Simulation summary

When the Y_Ge–Si_Ge center in alpha-quartz GeO₂ (charge 0, spin 1/2, about C1 symmetry, nucleus: Ge with 4 O at 1.70 to 1.77 Å, 4.04 Å from the atom with the most spin) is calculated with HSE (remark: a lower, rearranged state exists), the ⁷³Ge quadrupolar coupling constant is 32.5 MHz, the asymmetry parameter η is 0.55, the atomic spin population (Voronoi partitioning) is 0.000 electrons and the Nd↑ − Nd↓ in the atom's PAW sphere is 0.001 electrons.
When Ge on Al's site next to Sc on Al's site in wurtzite AlN in P63mc (charge 0, spin 1/2, about C1 symmetry, nucleus: Ge with 4 N at 1.89 to 1.97 Å, part of the defect and with the most spin) is calculated with HSE (remark: this charge is never the stable one), the ⁷³Ge quadrupolar coupling constant is -16.6 MHz, the asymmetry parameter η is 0.61, the atomic spin population (Voronoi partitioning) is 0.239 electrons, the s-orbital spin population in the atom's PAW sphere is 0.041 electrons, the site-projected net spin of p character (PAW sphere) is 0.058 electrons and the Nd↑ − Nd↓ in the atom's PAW sphere is 0.025 electrons.